When a sheet of Al8Te4SeS3 is calculated with LDA (remark: doubtful: it includes the strain energy of another functional's geometry), the mixing energy relative to isostructural Al2TeSe and Al2TeS sheets is -0.522 meV per atom.